Computed values

a free-standing (011) film of 6 cation layers cut from polar orthorhombic (Pca21) HfO2, polar axis c, with 3 H2O taken up on each face and 1 × (H⁺ taken off on the positive face and H⁺ added on the negative face) per 37 Å² cell
functional: one-shot HSE06 on r²SCAN+rVV10 orbitals and geometries
remark: not checked against measurements; some molecules are loosely bound and turn easily; sensitive to the arrangement of H; the k-mesh can miss a band edge
IE (positive polar face): 7.26 eV
ionization potential (IP) of the negative polar face: 7.47 eV
electron affinity χ of the positively poled surface: 0.88 eV
EA (negative polar face): 1.09 eV
computed band gap (counting any surface states): 6.38 eV